First-principles data

Compound, Space group, System, Functional, Remark, Result
bare amorphous InGaZnO4, -, "Cl atom (bonded to Ga of the surface) of reacted SiH2Cl2 (split into ClH2Si (on O and Zn) and Cl (on Ga)), coverage 0.86 per nm²", PBEsol ΔSCF on r²SCAN+rVV10 geometries, "not checked against measurements; one small patch, and a learned potential made the glass; other products may be lower", Cl 2p3/2 core-level shift with respect to Si-bound Cl in gaseous SiH2Cl2 -1.79 eV
tetragonal copper dialuminide, "I4/mcm, tetragonal", "H-N interstitial pair, θ phase structure, 96-site supercell, 4.45 Å apart, sharing no host neighbours, H beside 2 Al, N beside 4 Al", DFT (r2SCAN), not checked against measurements, binding energy (positive for attraction) 0.019 eV
amorphous indium-zinc oxide (1:2 In:Zn), -, "In atom (neighbours O at 2.05, 2.12, 2.14, 2.27 and 2.49 Å; nearest metal In at 3.16 Å; 4.11 Å from the defect) at interstitial H (charge 0; as H on metal; nearest metals Zn at 1.7 Å, Zn at 1.8 Å, In at 2.3 Å, In at 2.7 Å and Zn at 3.5 Å)", DFT (r2SCAN), a learned potential made the glass; this method's Ga and In couplings were 30 to 70% too small in two measured radicals; the isotropic part lacks core polarization; this form is never the stable one in HSE06, ¹¹⁵In isotropic hyperfine coupling constant 47.1 MHz; smallest-magnitude principal value of the ¹¹⁵In hyperfine tensor 44.5 MHz; A_mid(¹¹⁵In) (hyperfine principal value of intermediate magnitude) 45.0 MHz; ¹¹⁵In A-tensor principal value (largest by absolute value) 51.8 MHz
amorphous Ga-Zn oxide (Ga:Zn = 1:2), -, O atom (of those within 4 Å) whose 1s level changes most at an O vacancy (charge +2), HSE06 ΔSCF on r²SCAN geometries, not checked against measurements; a learned potential made the glass; most sites include a lasting rearrangement of the glass, 1-sigma scatter of the oxygen 1s core-electron binding energy shift (ΔCEBE) across 7 sites 0.45 eV
gas-phase ion-pair formation e⁻ + Te(iPr)Cl → TeCl⁻ + iPr⁺ + e⁻, -, -, PBE0-D3(BJ)//ωB97X-D3(BJ), not checked against measurements, thermochemical threshold at 0 K 7.16 eV
β-Ga2O3, C2/m, "C on O's site, threefold (two tetrahedral Ga neighbors) O site, charge +4, C relaxed off the site, like an interstitial beside a vacancy, no free-carrier scattering, 1e20 defects/cm³", PBEsol (partly with r²SCAN force constants) + T-matrix and Boltzmann transport, "the same calculation in r2SCAN missed its lab check on dopants that give free carriers; the defect's scattering is probably a little low; the longest shear waves are probably too slow; rough, as an atom is too loosely held to be harmonic", ⟨τph-def⁻¹⟩ at 1 THz 34 ns⁻¹
rhombohedral alumina, "R-3c, rhombohedral", "corundum-type structure, in compression along [0001], other stresses relaxed", DFT (r2SCAN), past the first instability in r2SCAN, "ε_trans (⊥ load, ⊥ [2-1-10]) at ε_axial = −24% 7.2 %; ε_trans (⊥ load, ⊥ [2-1-10]) at ε_axial = −26% 8.0 %; ε_trans (⊥ load, ⊥ [2-1-10]) at ε_axial = −28% 9.0 %; ε_trans (⊥ load, ⊥ [2-1-10]) at ε_axial = −30% 9.8 %"
bare TiN(100) slab, -, "reaction MoCl5 → MoCl4* + Cl* at a full inhibitor layer of butyltrihydroxysilane (bound by Si(nBu)(OH)3 → SiC4H11O3* + ½ H2; 5.6 per nm²), 1.78 nm² cell", rev-vdW-DF2//r²SCAN+rVV10, "not checked against measurements; a surface atom is drawn up, over an unknown barrier; from a constrained structure, not a true saddle; its electronic state is in doubt; the adsorbed precursor is ionized, so this holds only at about one per cell", activation barrier relative to the adsorbed state 5.61 eV
the reaction C2H2* → CHC* + H* on Si-terminated tetragonal MoSi2(112), -, -, optB88-vdW//rev-vdW-DF2, not checked against measurements, "surface reaction energy ΔE, each adsorbate in its own cell -0.28 eV"
PH3 on bare CoSi2(111) terminated by a Si-Co-Si trilayer, -, "coverage 0.91 per nm², intact", r²SCAN+rVV10, -, "surface deformation energy 0.25 eV; molecular deformation energy on adsorption 0.06 eV; interaction energy of the strained adsorbate and surface in the distortion/interaction analysis -2.06 eV; E_ads,nl (nonlocal dispersion part of the adsorption energy) -0.22 eV; adsorption-induced change in zero-point energy 0.12 eV; largest harmonic wavenumber of the adsorbed species 2381 cm^-1"
amorphous SiO2 with 4.1 OH per nm², -, "reaction O-H* + Ru(EtCp)2 → O-Ru(EtCp)* + EtCpH (Ru(EtCp)2 = bis(ethylcyclopentadienyl)ruthenium) at a full inhibitor layer of butyltrihydroxysilane (bound by Si(nBu)(OH)3 + H* → SiC4H11O2* + H2O; 2.8 per nm²), less one molecule per cell,, 1.45 nm² cell", r²SCAN+rVV10, not checked against measurements; an unconfirmed saddle; one patch of a glass that a learned potential made; the slab has a lower form, TS energy relative to separated reactants 1.09 eV; activation barrier relative to the adsorbed state 2.13 eV
cubic strontium titanate, "Pm-3m, cubic", substitutional molybdenum on the titanium site, hybrid DFT (HSE06), a charge may not be stable, "E_ZPL (hole capture, initial charge +1) 2.49 eV; relaxation energy for hole capture in charge state +1 1.02 eV; mean phonon energy Eph for capture of a hole by the +1 charge state 86 meV; lower bound on the HR factor for hole capture at charge +1 11.9; classical NMP hole-capture barrier (initial charge state +1) 0.53 eV; emission peak energy for radiative hole capture in charge state +1 1.47 eV"
nitrided SiO2 on (001) silicon, -, O atom (bonded to 2 Si at 1.62 to 1.65 Å with an angle of 153°; 3.1 Å from the defect's centre; 0.9 Å into the amorphous SiO2 from the interface) at an N dangling bond (backed by two Si) with S in place of the N (charge 0; 2.1 Å into the amorphous SiO2 from the interface) in a stack, HSE06 ΔSCF, atoms' shifts narrowly missed their lab check; one small model of the interface, O 1s core-level shift with respect to the mean binding energy in the interior of a-SiO2 without the defect -0.68 eV
β-Si3N4(0001) with 6.0 surface NH2 and 6.0 surface NH species per square nanometre, -, "reaction N-SiH2(NEt2)* + H → N-SiH2(NEtCHMe)* + H2 (hydrogen abstraction by a radical; following N-H* + SiH2(NEt2)2 → N-SiH2(NEt2)* + HNEt2; the grafted Si is bonded to one NH of the surface), 1.50 nm² cell", r²SCAN+rVV10, -, "change in zero-point energy on adsorption, before reaction -0.01 eV; ΔZPE of reaction (separated reactants → separated products) -0.10 eV"
additional ruthenium atom in the amorphous AlN matrix, -, "charge +4, Fermi level at mid-gap, mean over cells' lowest sites", DD-PBE0 on r²SCAN geometries, not checked against measurements; a learned potential made the glass, insertion energy relative to an isolated Ru atom 0.75 eV
removal of one bromine atom from an isolated SF3Br molecule to leave SF3, -, -, CCSD(T)//ωB97X-D3(BJ), not checked against measurements, "bond strength (BDE, 0 K) 1.79 eV"
silicon-I, -, "nitrogen at an interstitial site, charge +1, no free-carrier scattering", PBEsol (partly with r²SCAN force constants) + T-matrix and Boltzmann transport, "the same calculation in r2SCAN missed its lab check on dopants that give free carriers; rough, as it's largely extrapolated to long waves; from a small supercell, whose images affect the defect strongly; rough, as an atom is too loosely held to be harmonic", lattice thermal conductivity at room temperature for a defect concentration of 1 × 10²¹ cm⁻³ 20.1 W/m-K
aqueous-phase complexation reaction Hf(OH)4(H2O)2 + C3H7NO2 ⇌ Hf(C3H6NO2)(OH)3(H2O) + 2 H2O, -, "ligand, in any protonation state: L-alaninate", ωB97M-V/SMD//B3LYP-D4 with 12 explicit outer waters, "not checked against measurements, and ωB97M-V/SMD's mean absolute error on binding constants is 1.8 log units", log Keq at 25 °C 1.4; standard reaction Gibbs energy at 25 °C -7.8 kJ mol⁻¹
the reaction Ru(acac)2(CO)2* → Ru(CH3C(O)CC(CH3)O)(acac)(CO)2* + H* on Al-terminated RuAl(100) precovered with 1.9 acac per nm², -, "1.61 nm² cell, acac: acetylacetonate", rev-vdW-DF2, "this method missed its lab check on clean surfaces' barriers; the barrier may be too high, as the path starts above the reactants' lowest state; any barrier to entering the layer is left out", ETS − E(gas-phase reactant) -2.35 eV
h-boron nitride, -, potassium at an interstitial site, hybrid DFT (HSE06), a lower state may be missing; the host's gap may be too narrow; this method missed its lab check, (0/+1) CTL above the VBM 5.08 eV; (0/+1) CTL below the CBM 0.44 eV
isolated Zn⁰–Au⁰ atom pair, -, "lowest electronic state found, relative to the separate atoms", scalar-relativistic MP2, not checked against measurements, interatomic potential at 1.5 Å 18.00 eV; interatomic potential at 1.6 Å 10.62 eV; interatomic potential at 1.8 Å 2.907 eV; interatomic potential at 2 Å -0.085 eV; interatomic potential at 2.2 Å -1.057 eV
the gas-phase ion-pair formation e⁻ + SnEt2 → SnEt⁺ + C2H5⁻ + e⁻, -, -, ωB97M-V//ωB97X-D3(BJ), not checked against measurements, thermochemical threshold at 0 K 9.05 eV
Mg segregated at the Σ5 (310)[001] symmetric tilt grain boundary in fcc Al, -, one solute atom per 1.01 nm², DFT (r2SCAN), this method missed its lab check, "impurity segregation energy from substitutional solution in bulk aluminum, energetically most favourable site (negative if bound) -0.59 eV"
amorphous 1:1:2 indium-gallium-zinc oxide, -, "O atom (neighbours Ga at 1.80 Å (which has 4 O), Ga at 1.84 Å (4 O), Zn at 2.07 Å (4 O)), defect-free, quenched sample 2", LAK ΔSCF on r²SCAN geometries, not checked against measurements; a learned potential made the glass, O 1s core-level binding energy shift relative to the O average in the defect-free film 0.48 eV
gaseous SnO2, -, name: tin dioxide, ωB97M-V//ωB97X-D3(BJ), not checked against measurements, vertical ionization energy 11.04 eV; IE_ad 10.79 eV; vertical electron affinity 1.29 eV; adiabatic electron affinity (AEA) 2.36 eV
PO(a) → O(a) + P(a) dissociation step on the Mo(321) facet, -, -, harmonic transition-state theory on RPBE//rev-vdW-DF2, -, "log10(kf/s⁻¹) at 200 °C 12.8; log10(kf/s⁻¹) at 300 °C 12.8; log10(kf/s⁻¹) at 400 °C 12.8; common logarithm of the rate constant of the back reaction in s⁻¹ per site, at 300 °C and unit coverages 0.6"
a single Ag adatom on Cu(100) under 1.5% of biaxial tension, -, -, transition-state theory on r²SCAN+rVV10, not checked against measurements, "rate constant k_hop(25 °C) per path, easiest direction 34000 s⁻¹; rate constant k_hop(100 °C) per path, easiest direction 1.3e+06 s⁻¹; rate constant k_hop(250 °C) per path, easiest direction 8.1e+07 s⁻¹; rate constant k_hop(400 °C) per path, easiest direction 8e+08 s⁻¹"
formation of Ta(SiH2Br)Br4 from TaBr5 and SiH2 via gas-phase insertion, -, -, PW6B95-D3(BJ)//ωB97X-D3(BJ), the same calculation in ωB97M-V missed its lab check on transition metals' reaction enthalpies; the bond is only partly broken in the product, enthalpy of reaction at 298 K -223.8 kJ mol⁻¹
clean tungsten (110) surface, -, "bis(tert-butylimido)bis(dimethylamido)molybdenum adsorbed on a full inhibitor layer of 3-hexyne (bound by hexyne → C6H9* + ½ H2; 3.4 per nm²), 1.48 nm² cell, gas at 10 Pa", transition-state theory on r²SCAN+rVV10, not checked against measurements; with estimated vibrations, "log10 θeq of the intact molecule at 250 °C, neglecting reactions -8.5"
Pd ad-cluster of 4 atoms on Co(0001), -, unreacted with the surface, r²SCAN+rVV10, this method missed its lab check, energy of the heaped or upright form less the flat-lying form 1.49 eV
[In(H2PO2)(H2O)5]²⁺(aq), -, "octahedral, singlet, ligand bound by 1 O; ligand, in any protonation state: hypophosphite", ωB97M-V/SMD//B3LYP-D4 with no outer waters, -, Wiberg bond order of the In–O bond to the ligand 0.45; lowest In–OH2 Wiberg bond index 0.30; max. WBI(In–OH2) 0.34
free-standing (0001) film of 4 cation layers cut from hexagonal (P-3m1) La2O3, -, "indexed on a 3.9 × 3.9 × 6.1 Å cell, at +2% biaxial strain, bare", PBEsol on r²SCAN+rVV10 geometries, not checked against measurements, "specific surface energy (mean of both faces, relative to the equally strained crystal) 0.88 J m⁻²; energy relative to the bulk hexagonal (P-3m1) phase without strain 416 meV per cation; energy of the equally strained crystal that it was cut from relative to the bulk hexagonal (P-3m1) phase without strain 34.1 meV per cation; absolute difference in E_vac between the top and bottom surfaces 0.00 eV"